{"compound": "monoclinic hafnium dioxide", "space_group": "P2₁/c", "system": "W substitutional on Hf (WHf), spin-polarized, total moment 0 μB at charge state +2 and 1 μB at charge state +1", "method": "r2SCAN", "remark": "the host also self-traps holes; such values missed their lab check", "emission width at 0 K (hole capture at charge +1) [eV]": 0.51}